Calculated properties

When the gas-phase reaction SnMe3(hfac) → SnMe3 + hfac (hfac: hexafluoroacetylacetonato) is calculated with PBE0-D3(BJ), the shortest Sn-O bond length to the leaving ligand in the reactant is 2.096 angstrom, the longest Sn-O bond length to the leaving ligand in the reactant is 2.666 angstrom, the total WMBO to the leaving ligand is 0.58, the relaxed force constant (1/compliance constant) of the scissile bond is 143 N/m, the QTAIM charge of the leaving ligand in the reactant is -0.80 e and the electronic dissociation energy with fragments kept at their geometries in the reactant is 407 kJ mol⁻¹.